Si(111):H (1 H per top Si), etch step (*Si)3Si• + CHF3(g) → (*Si)3SiF + CHF2(g) (the dangling bond taking F from CHF3), 1.15 nm² cell / r2SCAN+rVV10 (remark: its k-points omit Γ, so the gap may be too wide) / bottom of the slab's unoccupied states relative to vacuum at the end of the step, with any evolved gas removed: -3.83 eV